Computed values

elemental ruthenium (Ru) (P6_3/mmc), Pb replacing Ru at the peak of the γ-surface path for a 1/3[1-100] displacement on (0001) by DFT (r2SCAN) (remark: not checked against measurements; the reference site may not be converged) => segregation energy at the site closest to the fault plane (negative = bound) -1.021 eV, change in fault energy per 1% of sites, estimated for a dilute random solid solution -47.6 mJ/m²